Simulation summary

VBiN2F2 [Cmmm, #65] (shear strain of +2.25% between the [001] and [100] directions) was studied in PBE, where its avg. NN distance rNN equals 1.999 Å, its min. F–1NN distance equals 2.111 Å and its longest F–X distance (X = first-shell neighbor) equals 2.111 Å.